First-principles data

* Zr2NiAs (P21/m): r2SCAN ρλ product along the least favorable axis 41.7 ×10⁻¹⁶ Ω m²